Computed values

| Formula | System | Theory | Remark | Result |
|---|---|---|---|---|
| In(OH)2(H2O)–PH2 + H3O⁺(aq) (In–P acid hydrolysis, InP cluster model) | 6 additional explicit water molecules, 1 M etchant, hydrolysis | LC-ωPBE-D3(BJ)/SMD//B3LYP-D4 | this method missed its lab check; the change with temperature is unreliable; the metal has fewer neighbors than in many solids, so may react far more easily than its film; the metal may hold too few waters; ωB97M-V's barriers on metals are below measured ones | log10 of the per-bond transition state theory rate in s⁻¹ at 80 °C in 1 M etchant 3.1; log10 of the per-bond transition state theory rate in s⁻¹ at 160 °C in 1 M etchant 4.8 |
| amorphous multicomponent oxide with In, Ga and Zn cations in a mole ratio of 5:1:6 | O atom (bonded to 2 In and 2 Zn; 3.07 Å from the defect) at interstitial H (charge +1; as a hydroxyl; nearest metals Zn at 2.4 Å, Ga at 2.6 Å, Zn at 2.6 Å, Zn at 2.7 Å and In at 2.8 Å) | r²SCAN | not checked against measurements; a learned potential made the glass; without the cell's charged background, about 0.2 eV higher per unit of positive charge; with the core hole its sign may differ | O 1s binding energy shift without final-state effects, relative to the O average in the defect-free film 0.24 eV; ΔEB(O 1s, initial state) with respect to the same site in the defect-free cell 0.02 eV |
| gaseous Ir(iPr-amd)(C2H4) | name: (N,N'-diisopropylacetamidinato)(ethylene)iridium | PBE0-D3(BJ)//ωB97X-D3(BJ) | not checked against measurements | vertical ionization potential 6.17 eV; adiabatic ionisation energy 5.97 eV; electron affinity (adiabatic) 1.03 eV; vertical detachment energy (VDE) of the anion 1.57 eV |
| SiI3OCH3* → SiI2OCH3* + I* on O-precovered, Si-terminated NbSi2(10-12) (11.7 O/nm²) | surface cell area 1.53 nm² | optB88-vdW//rev-vdW-DF2 | the same calculation in rev-vdW-DF2 missed its lab check on clean surfaces' barriers; the surface itself rearranges; the layer has a lower arrangement that the search missed; the layer rearranges into a higher form than its reference, and a lower one may exist; may include a further rebuilding of the surface | transition-state energy relative to the adsorbed reactant 0.51 eV |